Simulation summary

We ran GFN1-xTB (tight binding) on SnGe6C (P3m1) and found that its density of states within about 0.2 eV of the Fermi level is 0.287 states/eV per atom.
We ran DFT-PBEsol on NbTa2Sb (P4_2/mmc) and found that its density of states within about 0.2 eV of the Fermi level is 0.457 states/eV per atom, its shear modulus (Hill average) is 91.31 GPa, its Young's modulus (Hill average) is 237.3 GPa, its elastic constant C11 is 372.0 GPa, its elastic constant C12 is 109.3 GPa and its elastic constant C13 is 114.9 GPa.
When AlCo2Si2 (P-3m1) is calculated with DFT-r2SCAN, the density of states within about 0.2 eV of the Fermi level is 0.284 states/eV per atom, the shear modulus (Hill average) is 113.5 GPa, the Young's modulus (Hill average) is 285.9 GPa, the elastic constant C11 is 347.7 GPa, the elastic constant C12 is 100.0 GPa and the elastic constant C13 is 112.7 GPa.
We ran DFT-PBEsol on GaAg2Sr (R-3m) (uniaxially strained by -0.8% along [1-100]) and found that its density of states within about 0.2 eV of the Fermi level is 0.496 states/eV per atom, its mean Fermi velocity is 6.803 10⁵ m/s, its energy relative to the unstrained cell is 0.500 meV/atom and its uniaxial stress, positive in tension is -0.697 GPa.